DFT results

HSE06 on r²SCAN geometries gives an O atom (bonded to 1 Ga and 3 Zn; 3.20 Å from the defect) at an O vacancy holding one H (charge +1; as H on metal; the missing O was bonded to 2 Ga and 1 Zn; nearest metals Ga at 1.8 Å, Zn at 2.0 Å, Ga at 3.1 Å, Ga at 3.5 Å and Zn at 3.6 Å) in a-GaZnO (Ga:Zn = 1:1) (remark: such values missed their lab check; a learned potential made the glass; the sign means little, as η is near 1) a C_Q(¹⁷O) of 3.90 MHz.
DFT-r2SCAN gives an O atom (bonded to 3 Ga at 1.88 to 1.89 Å) in a-GaZnO (Ga:Zn = 5:1) (defect-free, melt-quenched sample 5) (remark: such values missed their lab check; a learned potential made the glass) a C_Q(¹⁷O) of 6.07 MHz and a quadrupolar asymmetry of 0.23.
HSE06 on r²SCAN geometries predicts that an O atom (bonded to 1 In, 1 Ga and 1 Zn at 1.84 to 2.09 Å) in amorphous In-Ga-Zn-O (In:Ga:Zn = 2:3:1) (defect-free, melt-quenched sample 7) (remark: such values missed their lab check; a learned potential made the glass) has a C_Q(¹⁷O) of 4.61 MHz.
DFT-r2SCAN predicts that an O atom (bonded to 3 Ga; 3.15 Å from the defect) at interstitial H (charge +1; as a hydroxyl; nearest metals Ga at 2.4 Å, In at 2.6 Å, Ga at 2.7 Å, Ga at 2.9 Å and Ga at 3.0 Å) in a-InGaO (In:Ga = 1:5) (remark: such values missed their lab check; a learned potential made the glass) has a C_Q(¹⁷O) of 6.81 MHz and a quadrupolar asymmetry of 0.34.
HSE06 on r²SCAN geometries gives an O atom (bonded to 2 Ga and 1 Zn; 3.53 Å from the defect) at interstitial H (charge -1; as H on metal; nearest metals Zn at 1.7 Å, Ga at 1.9 Å, Ga at 2.8 Å, In at 2.8 Å and Zn at 2.9 Å) in amorphous In-Ga-Zn-O (In:Ga:Zn = 1:3:6) (remark: such values missed their lab check; a learned potential made the glass; usually not the lowest form at this charge) a C_Q(¹⁷O) of 5.41 MHz.
LAK on r²SCAN geometries gives an O atom (bonded to 4 In; 2.53 Å from the defect) at an O vacancy with one H 3.4 Å away (charge -1; as H on metal; the missing O was bonded to 2 In, 1 Ga and 1 Zn; the metals nearest to the vacant site are In at 1.9 Å, In at 1.9 Å, In at 2.5 Å, Zn at 2.5 Å and Ga at 3.3 Å) in amorphous In-Ga-Zn-O (In:Ga:Zn = 3:1:1) (remark: such values missed their lab check; a learned potential made the glass; metals trap two of the electrons, and in HSE06 such forms are almost never as stable as charge +1) a C_Q(¹⁷O) of -3.53 MHz.
DFT-r2SCAN gives an O atom (bonded to 1 Ga and 2 Zn; 3.02 Å from the defect) at interstitial H (charge -1; as a hydroxyl; nearest metals Zn at 2.3 Å, Zn at 2.4 Å, Zn at 2.6 Å, Zn at 2.7 Å and Ga at 3.0 Å) in a-GaZnO (Ga:Zn = 1:2) (remark: such values missed their lab check; a learned potential made the glass; metals trap two of the electrons, and in HSE06 such forms are almost never as stable as charge +1; includes a lasting rearrangement of the glass; the sign means little, as η is near 1) a C_Q(¹⁷O) of 4.59 MHz and a quadrupolar asymmetry of 0.93.
LAK on r²SCAN geometries predicts that an O atom (bonded to 3 In; 2.76 Å from the defect) (the lower in coupling of 2 such) at an O vacancy holding one H (charge +1; as H on metal; the missing O was bonded to 2 In and 1 Ga; nearest metals Ga at 1.9 Å, In at 2.1 Å, In at 2.2 Å, In at 3.4 Å and In at 3.6 Å) in a-InGaO (In:Ga = 2:1) (remark: such values missed their lab check; a learned potential made the glass) has a C_Q(¹⁷O) of 2.33 MHz.
DFT-r2SCAN predicts that an O atom (bonded to 4 Zn at 1.92 to 2.02 Å) in a-InZnO (In:Zn = 1:2) (defect-free, melt-quenched sample 6) (remark: such values missed their lab check; a learned potential made the glass) has a C_Q(¹⁷O) of -3.83 MHz and a quadrupolar asymmetry of 0.51.
DFT-r2SCAN predicts that an O atom (bonded to 2 In, 1 Ga and 1 Zn; 3.40 Å from the defect) at interstitial H (charge +1; as a hydroxyl; nearest metals Zn at 2.4 Å, Zn at 2.5 Å, Zn at 2.5 Å, In at 2.6 Å and In at 2.7 Å) in amorphous In-Ga-Zn oxide (In:Ga:Zn = 5:1:3) (remark: such values missed their lab check; a learned potential made the glass; the structure isn't a minimum in HSE06; includes a lasting rearrangement of the glass) has a C_Q(¹⁷O) of 2.69 MHz and a quadrupolar asymmetry of 0.82.
HSE06 on r²SCAN geometries predicts that an O atom (bonded to 4 Zn; 2.67 Å from the defect) at an O vacancy holding one H (charge -1; as H on metal; the missing O was bonded to 1 Ga and 3 Zn; nearest metals Ga at 1.6 Å, Zn at 1.8 Å, Zn at 2.1 Å, Zn at 2.7 Å and Ga at 3.2 Å) in a-GaZnO (Ga:Zn = 1:5) (remark: such values missed their lab check; a learned potential made the glass; metals trap two of the electrons, and in HSE06 such forms are almost never as stable as charge +1) has a C_Q(¹⁷O) of -3.05 MHz.
HSE06 on r²SCAN geometries gives an O atom (bonded to 4 In; 2.92 Å from the defect) at an O vacancy (charge +2; the missing O was bonded to 3 In; nearest metals In at 1.9 Å, In at 2.1 Å, In at 3.0 Å, In at 3.6 Å and In at 3.7 Å) in a-InZnO (In:Zn = 5:1) (remark: such values missed their lab check; a learned potential made the glass; includes a lasting rearrangement of the glass) a C_Q(¹⁷O) of 2.00 MHz.
LAK on r²SCAN geometries predicts that an O atom (bonded to 2 In and 1 Zn; to 3 In and 1 Zn without the defect; 2.56 Å from the defect) at interstitial H (charge +1; as a hydroxyl; nearest metals Zn at 2.6 Å, In at 2.7 Å, In at 3.0 Å, In at 3.0 Å and In at 3.0 Å) in amorphous In-Ga-Zn-O (In:Ga:Zn = 2:1:1) (remark: such values missed their lab check; a learned potential made the glass; includes a lasting rearrangement of the glass) has a C_Q(¹⁷O) of -3.50 MHz.
HSE06 on r²SCAN geometries gives an O atom (bonded to 2 In and 2 Zn at 2.01 to 2.36 Å) in a-InZnO (In:Zn = 1:1) (defect-free, melt-quenched sample 5) (remark: such values missed their lab check; a learned potential made the glass) a C_Q(¹⁷O) of 2.15 MHz.
DFT-r2SCAN predicts that an O atom (bonded to 1 In and 3 Zn; 3.83 Å from the defect) at interstitial H (charge -1; as H on metal; nearest metals Zn at 1.6 Å, Zn at 1.7 Å, Zn at 2.8 Å, Zn at 3.1 Å and Zn at 3.2 Å) in a-InZnO (In:Zn = 1:3) (remark: such values missed their lab check; a learned potential made the glass; usually not the lowest form at this charge; includes a lasting rearrangement of the glass) has a C_Q(¹⁷O) of -1.79 MHz and a quadrupolar asymmetry of 0.72.
DFT-r2SCAN gives an O atom (bonded to 2 In and 2 Zn; 3.06 Å from the defect) at interstitial H (charge -1; as H on metal; nearest metals Zn at 1.6 Å, Zn at 2.2 Å, Zn at 2.7 Å, In at 2.8 Å and Zn at 3.0 Å) in a-InZnO (In:Zn = 2:1) (remark: such values missed their lab check; a learned potential made the glass; usually not the lowest form at this charge; includes a lasting rearrangement of the glass) a C_Q(¹⁷O) of 2.77 MHz and a quadrupolar asymmetry of 0.71.
DFT-r2SCAN gives an O atom (bonded to 2 Ga and 1 Zn at 1.84 to 1.93 Å) in amorphous In-Ga-Zn-O (In:Ga:Zn = 1:4:1) (defect-free, melt-quenched sample 4) (remark: such values missed their lab check; a learned potential made the glass) a C_Q(¹⁷O) of 5.13 MHz and a quadrupolar asymmetry of 0.35.
LAK on r²SCAN geometries gives an O atom (bonded to 2 In and 1 Zn; 3.67 Å from the defect) at interstitial H (charge -1; as a hydroxyl; nearest metals In at 2.6 Å, In at 2.6 Å, In at 2.8 Å, In at 2.9 Å and Zn at 2.9 Å) in amorphous In-Ga-Zn-O (In:Ga:Zn = 10:1:1) (remark: such values missed their lab check; a learned potential made the glass; metals trap two of the electrons, and in HSE06 such forms are almost never as stable as charge +1; includes a lasting rearrangement of the glass) a C_Q(¹⁷O) of 2.85 MHz.
LAK on r²SCAN geometries gives an O atom (bonded to 2 Ga and 1 Zn; 3.68 Å from the defect) at an O vacancy (charge 0; the missing O was bonded to 1 In, 1 Ga and 1 Zn; nearest metals Ga at 1.6 Å, Zn at 1.8 Å, In at 2.5 Å, Zn at 3.2 Å and Ga at 3.3 Å) in amorphous In-Ga-Zn-O (In:Ga:Zn = 1:2:1) (remark: such values missed their lab check; a learned potential made the glass) a C_Q(¹⁷O) of 5.29 MHz.
HSE06 on r²SCAN geometries gives an O atom (bonded to 4 In; 3.80 Å from the defect) at interstitial H (charge -1; as H on metal; nearest metals In at 1.9 Å, In at 2.1 Å, In at 2.9 Å, In at 3.3 Å and In at 3.4 Å) in In2O3 (amorphous) (remark: such values missed their lab check; a learned potential made the glass; usually not the lowest form at this charge) a C_Q(¹⁷O) of 2.47 MHz.
LAK on r²SCAN geometries predicts that an O atom (bonded to 2 In and 1 Zn; 3.42 Å from the defect) at an O vacancy holding one H (charge -1; as H on metal; the missing O was bonded to 1 In and 3 Zn; nearest metals Zn at 1.9 Å, Zn at 2.0 Å, Zn at 2.1 Å, In at 2.6 Å and Zn at 3.1 Å) in a-InZnO (In:Zn = 1:5) (remark: such values missed their lab check; a learned potential made the glass; metals trap two of the electrons, and in HSE06 such forms are almost never as stable as charge +1) has a C_Q(¹⁷O) of 5.00 MHz.
HSE06 on r²SCAN geometries predicts that an O atom (bonded to 2 In and 1 Ga; to 3 In and 1 Ga without the defect; 3.93 Å from the defect) at interstitial H (charge -1; as a hydroxyl; nearest metals Zn at 2.5 Å, In at 2.7 Å, Zn at 2.7 Å, Zn at 2.8 Å and In at 3.1 Å) in amorphous In-Ga-Zn-O (In:Ga:Zn = 2:1:3) (remark: such values missed their lab check; a learned potential made the glass; metals trap two of the electrons, and in HSE06 such forms are almost never as stable as charge +1; includes a lasting rearrangement of the glass) has a C_Q(¹⁷O) of 4.76 MHz.
HSE06 on r²SCAN geometries predicts that an O atom (bonded to 1 In, 1 Ga and 1 Zn; 2.68 Å from the defect) at interstitial H (charge +1; as a hydroxyl; nearest metals Ga at 2.5 Å, Ga at 2.5 Å, In at 2.8 Å, In at 2.8 Å and Ga at 3.2 Å) in InGaZnO4 (amorphous) (remark: such values missed their lab check; a learned potential made the glass; includes a lasting rearrangement of the glass; the sign means little, as η is near 1) has a C_Q(¹⁷O) of -5.07 MHz.
LAK on r²SCAN geometries predicts that an O atom (bonded to 2 In and 1 Ga; 2.36 Å from the defect) at an O vacancy (charge +2; the missing O was bonded to 2 In and 1 Ga; nearest metals Ga at 2.0 Å, In at 2.1 Å, In at 2.5 Å, In at 3.0 Å and In at 3.2 Å) in a-InGaO (In:Ga = 1:2) (remark: such values missed their lab check; a learned potential made the glass) has a C_Q(¹⁷O) of 5.42 MHz.
LAK on r²SCAN geometries predicts that an O atom (bonded to 3 In and 1 Ga; 3.46 Å from the defect) at interstitial H (charge -1; as a hydroxyl; nearest metals In at 2.5 Å, In at 2.6 Å, In at 2.8 Å, In at 3.0 Å and In at 3.3 Å) in a-InGaO (In:Ga = 3:1) (remark: such values missed their lab check; a learned potential made the glass; it may ionize in a larger cell; metals trap two of the electrons, and in HSE06 such forms are almost never as stable as charge +1) has a C_Q(¹⁷O) of 1.75 MHz.
HSE06 on r²SCAN geometries gives an O atom (bonded to 2 In and 1 Ga; 2.98 Å from the defect) at an O vacancy holding one H (charge -1; as H on metal; the missing O was bonded to 3 In and 1 Ga; nearest metals In at 1.6 Å, Ga at 1.7 Å, In at 2.4 Å, In at 2.4 Å and Ga at 3.6 Å) in a-InGaO (In:Ga = 1:1) (remark: such values missed their lab check; a learned potential made the glass; metals trap two of the electrons, and in HSE06 such forms are almost never as stable as charge +1) a C_Q(¹⁷O) of 5.55 MHz.
DFT-r2SCAN gives an O atom (bonded to 2 Ga and 1 Zn; 2.65 Å from the defect) at an O vacancy (charge +2; the missing O was bonded to 2 Ga and 2 Zn; nearest metals Ga at 2.2 Å, Zn at 2.4 Å, Ga at 2.4 Å, Zn at 2.7 Å and Zn at 2.8 Å) in a-GaZnO (Ga:Zn = 2:1) (remark: such values missed their lab check; a learned potential made the glass) a C_Q(¹⁷O) of 6.25 MHz and a quadrupolar asymmetry of 0.71.
DFT-r2SCAN predicts that an O atom (bonded to 2 In, 1 Ga and 1 Zn at 1.94 to 2.30 Å) in amorphous In-Ga-Zn-O (In:Ga:Zn = 4:1:1) (defect-free, melt-quenched sample 7) (remark: such values missed their lab check; a learned potential made the glass) has a C_Q(¹⁷O) of 2.94 MHz and a quadrupolar asymmetry of 0.51.
DFT-r2SCAN gives an O atom (neighbours Ga at 1.89 Å (which has 5 O), Zn at 2.07 Å (3 O), Zn at 2.07 Å (4 O), Zn at 2.12 Å (5 O), Zn at 2.32 Å (4 O); 3.16 Å from the defect) at an O vacancy (charge 0; the missing O was bonded to 1 Ga and 3 Zn; nearest metals Zn at 1.2 Å, Ga at 1.9 Å, Zn at 2.3 Å, Zn at 2.6 Å and Zn at 3.6 Å) in amorphous In-Ga-Zn oxide (In:Ga:Zn = 2:1:2) (remark: such values missed their lab check; a learned potential made the glass) a C_Q(¹⁷O) of -2.91 MHz and a quadrupolar asymmetry of 0.67.